Relaxed structures from a DFT study of the gas-phase ligand exchange SiHBr3 + AlH3 → SiH2Br2 + AlH2Br

They can include metastable forms and fragments. Learned potentials proposed many of the starting structures.

The products' complex (1 Al, 3 Br, 4 H and 1 Si atoms, singlet), relaxed in ωB97X-D3(BJ):
9
pbc="F F F"
Br -0.704 -2.477 2.514
Si 0.17 -0.861 1.314
H 1.625 -0.854 1.498
Br 1.613 1.713 -0.401
Br -0.242 -1.415 -0.838
Al -0.251 1.1 -1.598
H -0.548 0.393 1.57
H -1.609 1.525 -0.915
H -0.052 0.875 -3.145
